Calculated properties

Ga2Co3Ta (P-3m1, No. 164) was studied in r²SCAN, where its spectral width of the hyperbolic region equals 0.00 eV, its CIELAB chroma equals 1, its lightness L* equals 75, its redness (a*) equals 1, its b* color value (+ yellow, − blue) equals -1 and its lowest plasma energy ħω_p over all polarisations equals 2.06 eV.

Ca3Rh4Ga4 (I-43m) was studied in r²SCAN, where its theoretical density equals 6.15 g/cm^3, its formation energy ΔEcp relative to the most competing phases equals 31 meV atom⁻¹, its cohesive energy (E_coh) equals 4.32 eV per atom and its N(EF) equals 0.30 per eV per atom.

Within r²SCAN, MnAg2SiS4 (I-4, No. 82) is found to have a formation energy of -0.65 eV per atom.

Within HSE06, Bi2LaO4I (P4/mmm, No. 123) is found to have a calculated energy band gap of 2.09 eV.

Within r²SCAN, Hf5Sc3N8 (R-3m, No. 166) is found to have a ΔR between polarizations at 633 nm of 1 points and a color coordinate difference a* − b* of -59.6.

Within a learned potential, harmonic, on a structure that the potential relaxed and DFT didn't, SrP (P-62m, No. 189) is found to have a wavenumber of the lowest-lying q = 0 optical phonon computed with an ML potential (negative for an unstable mode) of 108 cm⁻¹, a MLIP highest zone-center phonon frequency without the non-analytical correction of 425 cm⁻¹, a lowest vibrational wavenumber among modes that double the unit cell (machine-learned force field, negative when imaginary) of 68 cm⁻¹, a most negative phonon frequency (MLIP, 0 if no imaginary modes) of 0 cm⁻¹, a maximum phonon frequency (machine-learning potential) of 428 cm⁻¹ and an average phonon frequency from a machine-learning interatomic potential of 177 cm⁻¹.

Nb3InN4 (Pm-3m, No. 221) was studied in r²SCAN, where its calculated energy band gap equals 0.00 eV.

Within HSE06, ErLiCl4 (P2/c, No. 13) (remark: 4f levels left out) is found to have a calculated energy band gap of 6.00 eV.

Within r²SCAN, WBaN3 (C2/m, No. 12) is found to have a modulus of rigidity (G) of 42 GPa and a Young's modulus of 113 GPa.

Within r²SCAN, Ag5Sc4Tm (P4/mmm, No. 123) is found to have a volume per atom of 20.4 Å³/atom.

Bi2BaO4 (C2/m, No. 12) (gap: own, wavelength: 532, pitch: 239, height: 266) was studied in r2SCAN, with independent particles, where its n (film, λ = 532 nm) equals 2.23 and its film k at 532 nm equals 0.00.

Within r2SCAN+rVV10, Pd6SnBi2 (I4mm) is found to have a volume per atom of 19.0 Å³/atom.